formula, space group, system, method, remark, result
L21 Co2FeSi, -, "Vac_{Fe}[0], supercell of 32 atoms", revPBE, -, total spin magnetic moment of the cell 36.96 Bohr magnetons; largest atomic spin magnetic moment 2.697 Bohr magnetons
tetragonal ordered AgAl0.5Ga0.5S2, I-4, "Vac_{Ga}[0], supercell of 32 atoms", r2SCAN+D4, -, total spin magnetic moment of the cell 2.976 Bohr magnetons; largest atomic spin magnetic moment 0.245 Bohr magnetons
orthorhombic ordered BiOCl0.75Br0.25, Amm2, "Br_{i}[0], supercell of 24 atoms", PBE+D3(BJ), doubtful, total spin magnetic moment of the cell 0.334 Bohr magnetons; largest atomic spin magnetic moment 0.101 Bohr magnetons
cubic scandium(III) fluoride, Pm-3m, "H_{i}[0], supercell of 32 atoms", DFT-PBEsol, -, total spin magnetic moment of the cell 1 Bohr magnetons; largest atomic spin magnetic moment 0.371 Bohr magnetons
orthorhombic ordered In0.5Al0.5As0.25Sb0.75, Pmm2, "Ti_{In} (next to 4 Sb), with 25% titanium", DFT-PBEsol, "doubtful: the moment doesn't fit the electron count, so bands are partly filled on this k-mesh", total spin magnetic moment of the cell 0.875 Bohr magnetons; largest atomic spin magnetic moment 0.712 Bohr magnetons
trigonal ordered W0.75Mo0.25Se1.5Te0.5, P3m1, "Sb_{Se} (site 1 of 6), 1 out of 18", PBE+D3(BJ), doubtful, total spin magnetic moment of the cell 0.012 Bohr magnetons; largest atomic spin magnetic moment 0.001 Bohr magnetons
trigonal magnesium zinc oxide (Mg2ZnO3), P-3m1, "Vac_{Zn}[0], supercell of 24 atoms", DFT-r2SCAN, -, total spin magnetic moment of the cell 2 Bohr magnetons; largest atomic spin magnetic moment 0.214 Bohr magnetons
fluorite-type barium dichloride, -, "Y_{Ba}, 1 out of 8", DFT-r2SCAN, -, total spin magnetic moment of the cell 0.997 Bohr magnetons; largest atomic spin magnetic moment 0.661 Bohr magnetons
Li2Se, Immm, "Zn substituting for Li, under +0.5% of biaxial strain in the (110) plane, 6.25% Zn", WC, doubtful, total spin magnetic moment of the cell 0.013 Bohr magnetons; largest atomic spin magnetic moment 0.003 Bohr magnetons
trigonal intermetallic Ru3Ir, P-3m1, "Fe_{Ir}, with 25% iron", DFT-PBEsol, -, total spin magnetic moment of the cell 1.363 Bohr magnetons; largest atomic spin magnetic moment 1.691 Bohr magnetons
magnesium metagermanate ilmenite, -, "Vac_{Mg}[0], supercell of 40 atoms", LAK, -, total spin magnetic moment of the cell 2 Bohr magnetons; largest atomic spin magnetic moment 0.307 Bohr magnetons
rutile tin(IV) oxide, -, "N_{O}, biaxial ε_∥ = +3% on (001), 12.5% N", DFT (LDA), -, total spin magnetic moment of the cell 1 Bohr magnetons; largest atomic spin magnetic moment 0.676 Bohr magnetons
trigonal indium gallium phosphide (In5GaP6), P3m1, "Ga_{i}[0], supercell of 36 atoms", DFT-PBE, doubtful, total spin magnetic moment of the cell 0.333 Bohr magnetons; largest atomic spin magnetic moment 0.017 Bohr magnetons
trigonal ordered Ge1.5Si1.5N4, P31c, "Vac_{N}[0] (next to 3 Si), supercell of 28 atoms", DFT-PBE, doubtful, total spin magnetic moment of the cell 1 Bohr magnetons
orthorhombic zinc monoxide, Immm, "Vac_{Zn}[0], biaxially strained by -1% in the (110) plane, cell of 32 atoms", PBE+D3(BJ), "doubtful: the moment doesn't fit the electron count, so bands are partly filled on this k-mesh", total spin magnetic moment of the cell 1.894 Bohr magnetons; largest atomic spin magnetic moment 0.112 Bohr magnetons
ordered Sn0.5Ge0.5S2, -, "Al_{Ge} in a sheet, with 25% aluminum", DFT-HSE06, doubtful, total spin magnetic moment of the cell 1 Bohr magnetons
phenacite-type trigermanium tetranitride, -, "Al_{Ge}, 1 out of 12", DFT-PBE, "doubtful: the moment doesn't fit the electron count, so bands are partly filled on this k-mesh", total spin magnetic moment of the cell 0.843 Bohr magnetons; largest atomic spin magnetic moment 0.162 Bohr magnetons
rhombohedral zinc(II) sulfide, R3m, "Ga_{Zn} (site 3 of 4), 1 out of 16", DFT-r2SCAN, "doubtful: the moment doesn't fit the electron count, so bands are partly filled on this k-mesh", total spin magnetic moment of the cell 0.630 Bohr magnetons; largest atomic spin magnetic moment 0.194 Bohr magnetons
aluminium arsenide, -, "Vac_{As}[0], supercell of 54 atoms", DFT-PBEsol, "doubtful: the moment doesn't fit the electron count, so bands are partly filled on this k-mesh", total spin magnetic moment of the cell 0.750 Bohr magnetons; largest atomic spin magnetic moment 0.036 Bohr magnetons
YN, P63/mmc, "O substituting for N, 1 in 24", AM05, doubtful, total spin magnetic moment of the cell 0.274 Bohr magnetons; largest atomic spin magnetic moment 0.010 Bohr magnetons
monoclinic yttrium scandium aluminum nitride (YSc4Al2N7), Cm, "Vac_{Sc}[0] (site 4 of 4), supercell of 42 atoms", DFT-PBE, doubtful, total spin magnetic moment of the cell 1.09 Bohr magnetons
monoclinic Ge1 N4 Si2, P21/m, "C_{N} (site 3 of 4), 1 out of 16", DFT-r2SCAN, -, total spin magnetic moment of the cell 1 Bohr magnetons; largest atomic spin magnetic moment 0.408 Bohr magnetons
tetragonal rubidium niobium oxide (Rb3NbO8), I-42m, "F_{O} (site 1 of 2), 1 out of 16", DFT-PBEsol, -, total spin magnetic moment of the cell 1 Bohr magnetons; largest atomic spin magnetic moment 0.260 Bohr magnetons
monoclinic ordered GaP0.2As0.8, Cm, "Vac_{As}[0] (site 4 of 4), supercell of 30 atoms", DFT-PBE, doubtful, total spin magnetic moment of the cell 0.107 Bohr magnetons; largest atomic spin magnetic moment 0.015 Bohr magnetons
Mg2SSe, P3m1, "As substituting for S (site 1 of 2), 1 in 8", DFT-PBE, -, total spin magnetic moment of the cell 1.001 Bohr magnetons; largest atomic spin magnetic moment 0.297 Bohr magnetons
rhombohedral osmium monosilicide, R3, "Si_{Os}[0] (13-fold site), biaxially strained by +1% in the (111) plane, cell of 32 atoms", DFT-PBE, "doubtful: the moment doesn't fit the electron count, so bands are partly filled on this k-mesh", total spin magnetic moment of the cell 0.604 Bohr magnetons; largest atomic spin magnetic moment 0.045 Bohr magnetons
trigonal Al5 As3 Ga1 P3, P3m1, "Zn_{Al} (site 3 of 5), 1 out of 20", r2SCAN+rVV10, "doubtful: the moment doesn't fit the electron count, so bands are partly filled on this k-mesh", total spin magnetic moment of the cell 0.549 Bohr magnetons; largest atomic spin magnetic moment 0.063 Bohr magnetons
trigonal Cd3 S2 Se1, P3m1, "As_{Se} (site 2 of 2), with 25% arsenic", DFT (LDA), doubtful, total spin magnetic moment of the cell 0.205 Bohr magnetons; largest atomic spin magnetic moment 0.088 Bohr magnetons
anti-CdCl2-type Cs2O, R-3m, "N substituting for O, 25% N", DFT-PBE, -, total spin magnetic moment of the cell 1 Bohr magnetons; largest atomic spin magnetic moment 0.862 Bohr magnetons
Ga4TeSe3, P3m1, "Sb substituting for Se (site 6 of 6), 1 in 18", DFT (LDA), doubtful, total spin magnetic moment of the cell 0.127 Bohr magnetons; largest atomic spin magnetic moment 0.022 Bohr magnetons
trigonal hafnium tin platinum selenide (HfSnPtSe6), P3m1, "Sn_{Se}[0] (site 5 of 6), supercell of 36 atoms", PBE+D3(BJ), "doubtful: the moment doesn't fit the electron count, so bands are partly filled on this k-mesh", total spin magnetic moment of the cell 0.604 Bohr magnetons; largest atomic spin magnetic moment 0.026 Bohr magnetons
Hf2GeSiO8, I-4, "Bi substituting for Hf (site 1 of 2), 1 in 4", revPBE, doubtful, total spin magnetic moment of the cell 0.418 Bohr magnetons; largest atomic spin magnetic moment 0.077 Bohr magnetons